First-principles data

1. Mo₂SmTlO₈ in No. 60: r²SCAN shifted to the HSE06 gap long-wavelength refractive index 2.06, electronic part of the relative permittivity (εel) 4.23, refractive index at 589 nm 2.12, optical birefringence (λ → ∞) 0.046, optical anisotropy Δn (589 nm) 0.052, Abbe number 24
2. Ca3Si4P6 in P21/m: r²SCAN shifted to the HSE06 gap long-wavelength refractive index 3.05, electronic part of the relative permittivity (εel) 9.29, refractive index at 589 nm 3.52, optical birefringence (λ → ∞) 0.167, optical anisotropy Δn (589 nm) 0.286, optical absorption edge at 1 μm⁻¹ (direct transitions only) 2.02 eV
3. CaC₄O₄ in No. 141: r²SCAN shifted to the HSE06 gap long-wavelength refractive index 1.72, electronic part of the relative permittivity (εel) 2.97, refractive index at 589 nm 1.76, optical birefringence (λ → ∞) 0.377, optical anisotropy Δn (589 nm) 0.422, Abbe number 27
4. CsRuS2 in C2/m: r²SCAN+rVV10 shifted to the HSE06 gap long-wavelength refractive index 3.04, electronic part of the relative permittivity (εel) 9.24, refractive index at 589 nm 2.83, optical birefringence (λ → ∞) 1.210, optical anisotropy Δn (589 nm) 1.589, optical absorption edge at 1 μm⁻¹ (direct transitions only) 1.25 eV
5. NiS₂O₈ in No. 12: r²SCAN+U+rVV10 shifted to the HSE06 gap long-wavelength refractive index 2.42, electronic part of the relative permittivity (εel) 5.85, optical birefringence (λ → ∞) 1.380, optical anisotropy Δn (589 nm) 0.809, optical absorption edge at 1 μm⁻¹ (direct transitions only) 1.93 eV, calculated E_onset − Eg 0.10 eV
6. Rb₂CaC₂O₆ in No. 166: r²SCAN shifted to the HSE06 gap long-wavelength refractive index 1.60, electronic part of the relative permittivity (εel) 2.55, refractive index at 589 nm 1.61, optical birefringence (λ → ∞) 0.141, optical anisotropy Δn (589 nm) 0.148, Abbe number 66
7. SrHgF4 in P4/mmm: r²SCAN shifted to the HSE06 gap long-wavelength refractive index 1.61, electronic part of the relative permittivity (εel) 2.59, refractive index at 589 nm 1.63, optical birefringence (λ → ∞) 0.008, optical anisotropy Δn (589 nm) 0.009, Abbe number 47
8. RbGa(SeO4)2 in C2/m: r²SCAN shifted to the HSE06 gap long-wavelength refractive index 1.67, electronic part of the relative permittivity (εel) 2.80, refractive index at 589 nm 1.69, optical birefringence (λ → ∞) 0.033, optical anisotropy Δn (589 nm) 0.033, Abbe number 50
9. Zr₂La₂O₇ in No. 36: r²SCAN shifted to the HSE06 gap long-wavelength refractive index 2.02, electronic part of the relative permittivity (εel) 4.10, refractive index at 589 nm 2.06, optical birefringence (λ → ∞) 0.025, optical anisotropy Δn (589 nm) 0.027, Abbe number 38
10. TaCuS₃ in No. 62: r²SCAN shifted to the HSE06 gap long-wavelength refractive index 3.19, electronic part of the relative permittivity (εel) 10.1, refractive index at 589 nm 3.07, optical birefringence (λ → ∞) 0.494, optical anisotropy Δn (589 nm) 0.582, optical absorption edge at 1 μm⁻¹ (direct transitions only) 1.19 eV
11. PbNa in No. 142: r²SCAN shifted to the HSE06 gap with spin–orbit coupling long-wavelength refractive index 5.57, electronic part of the relative permittivity (εel) 31.0, refractive index at 589 nm 2.84, optical birefringence (λ → ∞) 0.366, optical anisotropy Δn (589 nm) 0.379, optical absorption edge at 1 μm⁻¹ (direct transitions only) 0.49 eV
12. WZrMn₂O₈ in No. 65: r²SCAN+U shifted to the HSE06 gap long-wavelength refractive index 2.26, electronic part of the relative permittivity (εel) 5.10, refractive index at 589 nm 2.35, optical birefringence (λ → ∞) 0.313, optical anisotropy Δn (589 nm) 0.343, optical absorption edge at 1 μm⁻¹ (direct transitions only) 2.93 eV
13. C10H12ClN3O3S in Cc: r²SCAN+rVV10 shifted to the HSE06 gap long-wavelength refractive index 1.72, electronic part of the relative permittivity (εel) 2.96, refractive index at 589 nm 1.75, optical birefringence (λ → ∞) 0.141, optical anisotropy Δn (589 nm) 0.150, Abbe number 29
14. C14H13NOS in P21: r²SCAN+rVV10 shifted to the HSE06 gap long-wavelength refractive index 1.80, electronic part of the relative permittivity (εel) 3.25, refractive index at 589 nm 1.84, optical birefringence (λ → ∞) 0.077, optical anisotropy Δn (589 nm) 0.085, Abbe number 28
15. Pb₂CaBaCl₈ in No. 47: r²SCAN+rVV10 shifted to the HSE06 gap long-wavelength refractive index 1.93, electronic part of the relative permittivity (εel) 3.71, refractive index at 589 nm 1.98, optical birefringence (λ → ∞) 0.006, optical anisotropy Δn (589 nm) 0.007, Abbe number 26
16. C₁₀H₉N₃O₂S₂ in No. 2: r²SCAN+rVV10 shifted to the HSE06 gap long-wavelength refractive index 2.04, electronic part of the relative permittivity (εel) 4.14, refractive index at 589 nm 2.36, optical birefringence (λ → ∞) 0.925, optical anisotropy Δn (589 nm) 1.548, optical absorption edge at 1 μm⁻¹ (direct transitions only) 2.38 eV